hybrid DFT (HSE06) gives neutral antisite Ca on the Ru sublattice (Ca(Ru)) in CaRu2BGe2 (space group P4/mmm, No. 123) (relative to the pure elements, supercell of 24 atoms) (remark: doubtful: it includes the strain energy of another functional's geometry) an E_form of 3.5 eV.